DFT results

compound, symmetry, functional, remark, result
LuIn3, "Pm-3m, #221", DFT (PBE), doubtful, N(E) within ~0.2 eV of EF 0.414 states/eV per atom
NiAg2Cu4, "I4mm, #107", DFT (r2SCAN), -, N(E) within ~0.2 eV of EF 0.336 states/eV per atom
FeMnCuNi, Pmmm, PW91, not the ground state, N(E) within ~0.2 eV of EF 0.948 states/eV per atom; mean carrier speed at the Fermi energy 3.114 10⁵ m/s; spin polarization near EF -11.87 %; maximum spin magnetic moment on a single atom 2.955 μB
HfSnTe4, "P3m1, #156", DFT (PBE), -, N(E) within ~0.2 eV of EF 0.363 states/eV per atom